First-principles data

amorphous InGaZnO4 of low density (5.53 g/cm³), O atom (bonded to 1 In and 2 Ga; 3.98 Å from the defect) at an O vacancy (charge +2; the missing O was bonded to 2 In and 1 Ga; nearest metals In at 2.2 Å, Ga at 2.3 Å, In at 2.4 Å, In at 3.3 Å and Ga at 3.6 Å) by HSE06 on r2SCAN geometries (remark: such values missed their lab check; a learned potential made the glass) → quadrupole coupling C_Q of ¹⁷O -4.78 MHz